When NO adsorbate on OH/NH-terminated β-Si3N4(0001) (6.0 OH nm⁻², 6.0 NH nm⁻²) (non-dissociative adsorption, θ = 0.67 nm⁻²) is calculated with r²SCAN+rVV10 (remark: the surface is metastable, as it has a lower form), the shortest hydrogen bond donated by surface N-H groups, H···N distance is 2.36 Å and the largest N-O bond length change upon adsorption is -0.002 Å.